| crystal | symmetry | case | theory | volume per atom [A^3/atom] |
|---|---|---|---|---|
| trigonal ordered Si₀.₅Ge₀.₂₅Sn₀.₂₅ | No. 156 | -1% equibiaxial strain in (101̄0) | PBEsol | 24 |
| rhombohedral Ni₃Se₄O₂ | No. 146 | - | rVV10 | 17 |
| L13 Pt₃Cu | - | - | AM05 | 14 |
| monoclinic KAlSe₂ (potassium aluminum selenide) | No. 5 | - | vdW-DF3-opt1 | 32 |